We ran HSE06@PBE on ordered In0.25Al0.75As (010) in Cm, No. 8 (d_slab = 10.2 Å) and found that its ionization potential (IP) is 5.66 eV.
When mercuric telluride (110) in F-43m, No. 216 (d_slab = 7.1 Å) is calculated with HSEsol, the ionization potential (IP) is 5.47 eV. As measured, HgTe (F-43m) has an ionisation energy of 5.5 eV (photoelectric threshold).
When bismuth antimonide (11-20) in R3m, No. 160 (d_slab = 8.9 Å) is calculated with PBEsol, the ionization potential (IP) is 4.35 eV.
We ran PBE on calcium metavanadate (010) in C2/m, No. 12 (d_slab = 5.5 Å) and found that its ionization potential (IP) is 7.45 eV.
When lanthanum copper oxysulfide (100) in P4/nmm, No. 129 (d_slab = 3.9 Å) is calculated with LDA, the ionization potential (IP) is 4.49 eV.
We ran r2SCAN on the (100) surface of Pb5S4Se in C2/m (6.2 Å film) and found that its ionization potential (IP) is 4.81 eV.
When NaCl-type sodium hydride (001) (d_slab = 7.2 Å) is calculated with HSE06@PBE, the ionization potential (IP) is 4.87 eV.
When a 2D form of cadmium(II) chloride in R-3m, No. 166 (layer count 5) is calculated with PBE+D3(BJ), the ionization potential (IP) is 7.92 eV.
When a (11-20) thin film of lithium indium sulfide (around 8 Å in thickness, indices relative to the ordered structure's axes, outermost S exchanged for O) is calculated with PBE+D4, the ionization potential (IP) is 5.79 eV.
We ran LDA on magnesium metatitanate (001) in C2/m, No. 12 (d_slab = 11.8 Å) and found that its ionization potential (IP) is 8.38 eV.
When a 2D form of 2H-tungsten telluride in P63/mmc, No. 194 (layer count 3) is calculated with HSE06@PBE, the ionization potential (IP) is 4.74 eV.
When Al2NP (11-20) in P3m1, No. 156 (d_slab = 8.6 Å) is calculated with PBEsol, the ionization potential (IP) is 5.05 eV.
We ran r2SCAN+rVV10 on a 2D form of Sb2Ge3O9 in P63/m, No. 176 (layer count 2) and found that its ionization potential (IP) is 5.89 eV.
We ran PBE on ordered Si0.5Ge0.5 (100) in Imm2, No. 44 (hydrogen-terminated film, 5.9 Å thick) and found that its ionization potential (IP) is 4.71 eV.
When AlIn2As3 (100) in I-4m2, No. 119 (d_slab = 8.4 Å) is calculated with PBEsol, the ionization potential (IP) is 5.01 eV.
We ran PBE+D3(BJ) on a 2D form of germanium(IV) sulfide in P42/nmc, No. 137 (layer count 3) and found that its ionization potential (IP) is 5.62 eV.